Simulation summary

r2SCAN predicts that trigonal K3Ta2BiO9 [P-3m1, trigonal] (+1.5% biaxial strain in the (0001) plane) has a frequency of the lowest Γ-point optical mode (negative values denote imaginary frequencies) of 122.6 cm⁻¹.
PBEsol gives rhombohedral TiGe3C4 [R3m, rhombohedral] (remark: without LO-TO splitting) a highest Γ-point phonon frequency of 754 cm⁻¹.
PET-OMat-S (machine-learned potential) gives rhombohedral BaCu4As2 [R-3m, rhombohedral] a formation energy per atom of -0.33 eV atom⁻¹.
LDA gives tetragonal CoPdNi2N [P4/mmm, tetragonal] an average volume per atom of 10.2 Å3/atom.
PBEsol gives rhombohedral LiMoCl6 [R-3, rhombohedral] a vt (polycrystal) of 1.961 km s⁻¹ and a θD from the mean sound velocity of 230.6 K.
SevenNet-l3i5 (machine-learned potential) predicts that orthorhombic CsKPt3Se4 [Fmm2, orthorhombic] has a B0 of 16 GPa.
PBEsol predicts that rhombohedral Sc3In3GaN7 [R3m, rhombohedral] has a formation energy per atom of -0.80 eV atom⁻¹.
MS-B86bl predicts that cubic VRuAs [F-43m, cubic] has a formation energy per atom of -0.42 eV atom⁻¹.